* ordered Al0.75Ga0.25P0.25As0.25Sb0.5 (Amm2): r2SCAN+D4 E_f -0.36 eV/atom
* S2 Se4 W1 Zr2 (P3m1): GFN1-xTB (tight binding) (remark: doubtful: it relaxed to a cell whose proportions differ from the given one's by over 8%) volume per atom 21.7 A^3/atom
* Cs1 Lu1 O2 (P63/mmc): r2SCAN meta-GGA (remark: without LO-TO splitting) ω_max(Γ) 485 cm⁻¹
* PbSe (P3m1): rVV10 computed minimum direct band gap 1.234 eV; vs expt.: PbSe (rocksalt, Fm-3m): smallest direct gap = 0.29 eV (300 K)